At the DFT-PBEsol level, a neutral Zn antisite on the Cu site in ZnCuS2 (P-4m2, tetragonal) (32-atom cell, from the pure elements) shows an E_f of -1.2 eV.
According to DFT-r2SCAN, a neutral Ta vacancy (site 1 of 2) in Nb2TaP3 (Cm, monoclinic) (36-atom cell, from the pure elements) (remark: doubtful: it includes the strain energy of another functional's geometry) has an E_f of 4.2 eV.
According to PET-MAD-S 1.6 (machine-learned potential), a neutral Si vacancy (next to 1 Ge, 1 Si and 2 Sn) in Sn2GeSi5 (P-42m) (32-atom cell, from the pure elements) has an E_f of 2.1 eV.
At the PET-OMat-S (machine-learned potential) level, a neutral Al vacancy (site 2 of 4) in Al4GaInN6 (P3m1, trigonal) (36-atom cell, from the pure elements) (remark: doubtful: the cell isn't fully relaxed) shows an E_f of 8.8 eV.
At the DFT-PBEsol level, neutral interstitial As in Al2PAs (R3m, rhombohedral) (28-atom cell, from the pure elements) shows an E_f of 3.2 eV.
At the DFT-PBEsol level, a neutral N vacancy in Hf5CN4 (I4/m, tetragonal) (30-atom cell, from the pure elements) shows an E_f of 3.7 eV.
At the PBE+D3(BJ) level, a neutral Se antisite on the Pd site (next to 6 Te) in Pd2Te2SeS (P3m1, trigonal) (36-atom cell, from the pure elements) shows an E_f of 1.2 eV.
At the DFT-r2SCAN level, neutral H in an interstitial position in Ti3Zr2N5 (R-3m, rhombohedral) (40-atom cell, from the pure elements) (remark: doubtful: it includes the strain energy of another functional's geometry) shows an E_f of 1.9 eV.
At the MACE-MPA-0 (machine-learned potential) level, neutral H in an interstitial position in iron (Fm-3m, cubic) (27-atom cell, from the pure elements) shows an E_f of 0.2 eV.
According to DFT-r2SCAN, a neutral Sb vacancy (next to 4 Ga) in AlGa2Sb3 (I-4m2, tetragonal) (under -1% of biaxial strain in the (001) plane, 30-atom cell, from the pure elements) (remark: doubtful: it includes the strain energy of another functional's geometry) has an E_f of 3.4 eV.
According to PET-OMat-S (machine-learned potential), a neutral Si antisite on the Pb site in PbSi2C3 (P63mc, hexagonal) (36-atom cell, from the pure elements) has an E_f of -4.7 eV.
According to PW91, neutral N in an interstitial position in fcc copper (27-atom cell, from the pure elements) (remark: doubtful: it includes the strain energy of another functional's geometry) has an E_f of 2.2 eV.
According to DFT-r2SCAN, a neutral K vacancy in potassium tetrachloroplatinate (P4/mmm, tetragonal) (28-atom cell, from the pure elements) has an E_f of 4.6 eV.
According to DFT-r2SCAN, a neutral O vacancy (site 3 of 3) in Ta2O5 (Pbam) (28-atom cell, O-rich) (remark: doubtful: it includes the strain energy of another functional's geometry) has an E_f of 6.5 eV.
According to DFT-PBE, a neutral Sn vacancy in SnSi2Ge3 (P3m1, trigonal) (24-atom cell, from the pure elements) (remark: doubtful: it includes the strain energy of another functional's geometry) has an E_f of 1.0 eV.
According to DFT-PBE, a neutral Al-on-P antisite (next to 1 Al and 3 In) in In2AlP2As (P3m1) (24-atom cell, from the pure elements) (remark: doubtful) has an E_f of 2.7 eV.